Within TASK, a C dangling bond (backed by three Si, a C adatom over a second-layer C) with added Cl near the interface of SiO2 on the polar faces of 4H-SiC (0.4 Å inside the amorphous SiO2 layer from interface 1, which it forms with the Si face ((0001)) of 4H-SiC) (remark: one site in one model; a metastable level in HSE06; a lower structure may be missing; the passivant also bonds to other atoms; the defect moves or rebonds away from this site; a nearby site is lower; a lower state of another sort isn't counted; the same calculation in HSE06 missed its lab check) is found to have a (+2/+1) charge transition level above the VBM of 4H-SiC of 1.42 eV.